Calculated properties

Crystal, Case, Functional, Result
gas-phase ligand exchange between HfH(CH₃O)₃ and SiH₄ to form HfH₂(CH₃O)₂ and SiH₃OCH₃, -, ωB97X-D3(BJ), "Hf–O bond distance (reacting bond, first reactant) 1.92 Å; Mayer bond order in reactant 1 of the Hf–O bond involved in the reaction 1.02; net charge on the Hf atom in reactant 1 by Hirshfeld partitioning 0.79 e; second reactant's reacting Si–H bond length 1.48 Å; Mayer bond index for the Si-H bond that reacts in the second reactant 0.96; Hirshfeld charge at the Si center of the second reactant 0.29 e"
saddle point for the gas-phase Hf(CH₃O)₄ + SiH₂Cl₂ → Hf(CH₃O)₃Cl + SiH₂ClOCH₃ ligand-exchange reaction, "singlet path, step 2 of 2", ωB97X-D3(BJ), Hf–O distance (bond broken in the reaction) 2.18 Å; Hf-O Mayer bond order (bond broken by the reaction) 0.43; Si–Cl distance (bond broken in the reaction) 2.30 Å; Si-Cl Mayer bond order (bond broken by the reaction) 0.69; distance between the Hf and Cl atoms that become bonded in the reaction 2.58 Å; MBO(Hf–Cl) for the bond formed during the reaction 0.49
product complex of the gas-phase reaction Hf(CH3O)(MeCp)2(CH3) + SiH(NH2)3 → HfH(MeCp)2(CH3) + Si(NH2)3(OCH3), singlet; second reactant: a molecular model of a hydride on nitride; surface modeled: silicon nitride, ωB97X-D3(BJ), Hf–O distance (bond broken in the reaction) 3.85 Å; Hf-O Mayer bond order (bond broken by the reaction) 0.00; Si–H distance (bond broken in the reaction) 3.16 Å; Si-H Mayer bond order (bond broken by the reaction) 0.00; distance between the Hf and H atoms that become bonded in the reaction 1.88 Å; MBO(Hf–H) for the bond formed during the reaction 0.91